Calculations on the initial uptake of RuO4 after the inhibitor HCOOH (100 Pa; a full layer wherever it stays) on bare TiN(100) versus amorphous SiO2 with 4.1 OH per nm² (precursor at 10 Pa) with transition-state theory on optB88-vdW//r2SCAN+rVV10 (no better than guessing on published processes) (remark: r2SCAN+rVV10 missed its lab check on sticking probabilities; first steps on ideal surfaces, not a film's selectivity; one patch of a glass that a learned potential made; the slab has a lower form; this approach missed its lab check on selectivity; uptake on SiO2 is rough) yield an orders of magnitude in uptake-rate ratio, TiN(100) over SiO2, at 150 °C of 3.8, an orders of magnitude in uptake-rate ratio, TiN(100) over SiO2, at 250 °C of 3.0 and an orders of magnitude in uptake-rate ratio, TiN(100) over SiO2, at 350 °C of 2.5.